Formula	Theory	Remark	Thermodynamic threshold energy at 0 K [eV]
gas-phase DEA reaction CdI2 + e⁻ → CdI⁻ + I	CCSD(T)//ωB97X-D3(BJ)	not checked against measurements	0.35
the gas-phase dissociative ionization e⁻ + SH(OiPr) → S(OiPr)⁺ + H + 2 e⁻	ωB97M-V//ωB97X-D3(BJ)	not checked against measurements	11.65